Simulation summary

When VMnFe3Al3 (space group P4/nmm) is calculated with DFT-r2SCAN (remark: the magnetic order is undecided), the magnetization M is 0.32 Bohr magnetons per atom.